Computed values

Within r2SCAN, zinc vanadium oxide (ZnVO3) (No. 63) is found to have a density ρ of 3.925 g/cm³, a mean nearest-neighbour distance of 1.817 angstrom, a unit-cell edge length a of 5.263 angstrom, a b of 10.14 angstrom, a length of lattice vector c of 5.211 angstrom and an average Zn-site bond length (5 nearest neighbors) of 2.030 angstrom.

Sc2Ge2Te7 (No. 12) was studied in r2SCAN, where its density ρ equals 4.866 g/cm³, its mean nearest-neighbour distance equals 2.669 angstrom, its unit-cell edge length a equals 9.707 angstrom, its b equals 12.00 angstrom, its length of lattice vector c equals 6.758 angstrom and its interaxial angle β in the conventional cell equals 102.0 °.